Computed values

LaCuCdAs2 in P3m1, #156 / HSE06 / calculated smallest direct gap 1.286 eV / hole mass (harmonic mean over directions) 0.192 m_e / shear modulus (Hill average) 28.19 GPa / Young's modulus (Hill average) 73.08 GPa / elastic constant C11 138.2 GPa / elastic constant C12 35.57 GPa
Ru2P2SeS in P-1, P-1 order with 64% unlike pairs / PBEsol / energy relative to the P-1 order with 36% unlike pairs 2.724 meV/atom